Calculated properties

We ran PET-MAD-S 1.6 (machine-learned potential) on the (100) surface of Ta3Ge2 in P4/mbm (10.2 Å film) and found that its surface formation energy is 2.32 J m⁻².

When the (11-20) surface of Nb2CN in P63/mmc (4.7 Å film) is calculated with PBEsol, the surface formation energy is 2.82 J m⁻².

We ran SevenNet-0 (machine-learned potential) on the (100) In$_5$N$_2$PAs$_2$ surface in Imm2, orthorhombic (5.9 Å thick film) and found that its surface formation energy is 0.49 J m⁻².

When the (100) Ca$_2$Mg$_5$Y surface in I4/mmm, tetragonal (10.7 Å thick film) is calculated with r2SCAN, the surface formation energy is 0.74 J m⁻².

We ran PBEsol on the (11$\bar{2}$0) Tl$_3$OAt surface in P6$_3$/mmc, hexagonal (10.8 Å thick film) and found that its surface formation energy is 0.17 J m⁻².

We ran PBEsol on the (100) Pd$_2$Au$_8$Al surface in C2/m, monoclinic (6.9 Å thick film) and found that its surface formation energy is 1.45 J m⁻².

When the (010) surface of Y4SnTe4 in C2/m (4.3 Å film) is calculated with r2SCAN+SOC (remark: doubtful: it includes the strain energy of another functional's geometry), the surface formation energy is 0.67 J m⁻².

When the (010) TiSiO$_4$ surface in P2$_1$/c, monoclinic (8.8 Å thick film) is calculated with LDA (remark: doubtful: it includes the strain energy of another functional's geometry), the surface formation energy is 1.17 J m⁻².

We ran r2SCAN on the (10$\bar{1}$0) SrPd$_2$In surface in P6$_3$/mmc, hexagonal (7.9 Å thick film) and found that its surface formation energy is 1.11 J m⁻².

We ran HSE12s on the (0001) surface of La2Pd6B in P-3m1 (21.2 Å film) (remark: doubtful: it includes the strain energy of another functional's geometry) and found that its surface formation energy is 0.87 J m⁻².

We ran r2SCAN on the (010) Pb$_6$Se$_5$ surface in C2/m, monoclinic (6.3 Å thick film) and found that its surface formation energy is 0.54 J m⁻².

We ran SevenNet-l3i5 (machine-learned potential) on the (010) surface of GaAlAsSb in Pmm2 (18.8 Å film) and found that its surface formation energy is 0.48 J m⁻².

We ran HISS on the (100) surface of ZrRu2Si2 in I4/mmm (4.1 Å film) (remark: doubtful: it includes the strain energy of another functional's geometry) and found that its surface formation energy is 2.72 J m⁻².

When the (11-20) surface of CaMg2AsSb in P3m1 (13.5 Å film) is calculated with r2SCAN, the surface formation energy is 0.76 J m⁻².

We ran HSE06 on the (010) MgGa$_2$GeO$_6$ surface in C2/c, monoclinic (10.4 Å thick film) and found that its surface formation energy is 1.18 J m⁻².

We ran HISS+SOC on the (110) NbNi$_4$Al$_5$ surface in P4/mmm, tetragonal (8.1 Å thick film) (remark: doubtful: it includes the strain energy of another functional's geometry) and found that its surface formation energy is 1.98 J m⁻².